Computed values

trigonal Zr2S3Se (No. 156), lattice parameters set to Mo2S3Se values
functional: PBE+D3(BJ)
avg. NN distance rNN: 2.512 Å
mean Zr-site bond distance (CN = 6): 2.532 Å

monoclinic Pd4SiGe3 (No. 6), lattice parameters set to Ni4SiGe3 values
functional: GGA-PBE
avg. NN distance rNN: 2.392 Å
mean Pd-site bond distance (CN = 10): 2.567 Å

SnSiO4 (Pc), +2% biaxial strain in the (001) plane, other dimensions held
functional: r²SCAN
avg. NN distance rNN: 1.734 Å
shortest bond length from Sn to its first coordination sphere: 1.923 Å
maximum distance from Sn to its first-shell neighbors: 2.183 Å

orthorhombic TiGeO4 (No. 65), lattice parameters set to SiGeO4 values
functional: GGA-PBEsol
avg. NN distance rNN: 1.825 Å
mean Ti-site bond distance (CN = 6): 1.866 Å

trigonal lanthanum silver oxysulfide (No. 156), +2.25% [1-100]/[0001] shear strain
functional: GGA-PBE
avg. NN distance rNN: 2.426 Å
shortest bond length from Ag to its first coordination sphere: 2.426 Å
maximum distance from Ag to its first-shell neighbors: 2.426 Å

L12 Pd3Au (Pm-3m), +2% biaxial strain in the (110) plane, other dimensions held
functional: GGA-PBE
avg. NN distance rNN: 2.825 Å
shortest bond length from Pd to its first coordination sphere: 2.825 Å
maximum distance from Pd to its first-shell neighbors: 2.881 Å

orthorhombic AuZn2Sn2 (No. 37), ε = +1.5% along [010], all other strain components zero
functional: GGA-PBE
avg. NN distance rNN: 2.759 Å
shortest bond length from Au to its first coordination sphere: 2.721 Å
maximum distance from Au to its first-shell neighbors: 2.896 Å

YAl3B2N6 (P3m1), on the lattice of InAl3B2N6
functional: GGA-PBE
avg. NN distance rNN: 1.756 Å
mean Y-site bond distance (CN = 4): 2.130 Å

rhombohedral Cd2GeSiO6 (No. 146), ε = +2.4% along [0001], all other strain components zero
functional: r²SCAN
avg. NN distance rNN: 1.899 Å
shortest bond length from Cd to its first coordination sphere: 2.197 Å
maximum distance from Cd to its first-shell neighbors: 2.203 Å

IrRuCl6, isolated sheet, uniaxial strain of +2% parallel to the shortest primitive vector
functional: GGA-PBEsol
avg. NN distance rNN: 2.335 Å
vertical distance between the top and bottom atoms: 2.609 Å
shortest bond length from Ir to its first coordination sphere: 2.334 Å
maximum distance from Ir to its first-shell neighbors: 2.337 Å
in-plane transverse strain: -0.841 %

orthorhombic Mg6CdZnSe8 (No. 65), (100) in-plane biaxial strain of +1%, no out-of-plane cell relaxation
functional: LDA
avg. NN distance rNN: 2.695 Å
shortest bond length from Zn to its first coordination sphere: 2.622 Å
maximum distance from Zn to its first-shell neighbors: 2.720 Å

rhombohedral Zn3Sc2O6 (No. 160), lattice parameters set to Zn3In2O6 values
functional: GGA-PBEsol
avg. NN distance rNN: 2.011 Å
mean radius of the first coordination shell around the scandium site: 2.124 Å